Calculated properties

Within PET-MAD-S 1.6 (machine-learned potential), BiTaSe4 (space group I41/a) is found to have an energy per atom referenced to the Cmmm structure of -15.06 meV atom⁻¹.

Within SevenNet-0 (machine-learned potential), BiTaO₄ (space group No. 88) is found to have an energy per atom referenced to the Cmmm structure of -85.14 meV atom⁻¹.

Within r2SCAN+rVV10, Nb2O5 (space group I4/mmm) is found to have an energy per atom referenced to the Cmmm structure of 171.7 meV atom⁻¹.

Nb₂S₅ (space group No. 55) was studied in rSCAN (remark: doubtful: it includes the strain energy of another functional's geometry), where its energy per atom referenced to the Cmmm structure equals -63.01 meV atom⁻¹.

Within EAM (force field), CoFe (space group No. 166) is found to have an energy per atom referenced to the Cmmm structure of 38.13 meV atom⁻¹.

ZrSi (space group No. 65) (Pmm2 starting configuration) was studied in LDA (remark: doubtful: it includes the strain energy of another functional's geometry), where its energy per atom referenced to the Cmmm structure equals -0.43 meV atom⁻¹.

FeNi₂ (space group No. 139) was studied in MACE-MPA-0 (machine-learned potential), where its energy per atom referenced to the Cmmm structure equals 15.15 meV atom⁻¹.

Within PET-OMAD-S (machine-learned potential), CdIn (space group No. 187) is found to have an energy per atom referenced to the Cmmm structure of 22.02 meV atom⁻¹.

Within PBE, MnFe₃ (space group No. 123) (remark: doubtful: it includes the strain energy of another functional's geometry) is found to have an energy per atom referenced to the Cmmm structure of 4.35 meV atom⁻¹.

AgAl (space group No. 166) (CuPt-type before relaxation) was studied in PW91 (remark: doubtful: it includes the strain energy of another functional's geometry), where its energy per atom referenced to the Cmmm structure equals -49.09 meV atom⁻¹.

Mg3ZnO4 (space group Pm-3m) was studied in rigid-ion Morse (force field), where its energy per atom referenced to the Cmmm structure equals 1.14 meV atom⁻¹.

Within r2SCAN, RuCo (space group Pm-3m) (remark: doubtful: it includes the strain energy of another functional's geometry) is found to have an energy per atom referenced to the Cmmm structure of -36.02 meV atom⁻¹.

VSi (space group No. 62) was studied in MACE-MPA-0 (machine-learned potential) (remark: doubtful: it relaxed to a cell whose proportions differ from the given one's by over 8%), where its energy per atom referenced to the Cmmm structure equals -112.4 meV atom⁻¹.

Within PBEsol, RuFe (space group No. 221) (remark: doubtful: it includes the strain energy of another functional's geometry) is found to have an energy per atom referenced to the Cmmm structure of -92.95 meV atom⁻¹.

AuIn (space group No. 221) was studied in PBE (remark: doubtful: it includes the strain energy of another functional's geometry), where its energy per atom referenced to the Cmmm structure equals 19.55 meV atom⁻¹.

AsTaO₄ (space group No. 65) (initial structure: P1̄) was studied in WC (remark: doubtful: it includes the strain energy of another functional's geometry), where its energy per atom referenced to the Cmmm structure equals -0.01 meV atom⁻¹.

Within PET-OMAD-S (machine-learned potential), PbBi (space group No. 221) is found to have an energy per atom referenced to the Cmmm structure of 22.45 meV atom⁻¹.

Within MACE-MPA-0 (machine-learned potential), PtCu (space group Pm-3m) is found to have an energy per atom referenced to the Cmmm structure of -14.74 meV atom⁻¹.

Ta₂O₅ (space group No. 139) was studied in r2SCAN (remark: doubtful: it includes the strain energy of another functional's geometry), where its energy per atom referenced to the Cmmm structure equals 164.6 meV atom⁻¹.

Within PBEsol, MoAg (space group No. 221) (remark: doubtful: it includes the strain energy of another functional's geometry) is found to have an energy per atom referenced to the Cmmm structure of 464.6 meV atom⁻¹.

TaW (space group No. 166) was studied in RPBE (remark: doubtful: it includes the strain energy of another functional's geometry), where its energy per atom referenced to the Cmmm structure equals 434.7 meV atom⁻¹.

WAg (space group No. 166) was studied in SCAN (remark: doubtful: it includes the strain energy of another functional's geometry), where its energy per atom referenced to the Cmmm structure equals -46.55 meV atom⁻¹.

Within PBE, SbNbO₄ (space group No. 52) (remark: doubtful: it includes the strain energy of another functional's geometry) is found to have an energy per atom referenced to the Cmmm structure of -172.2 meV atom⁻¹.

Within PET-MAD-S 1.6 (machine-learned potential), HfSi (space group No. 65) (initial space group Amm2) is found to have an energy per atom referenced to the Cmmm structure of 0.39 meV atom⁻¹.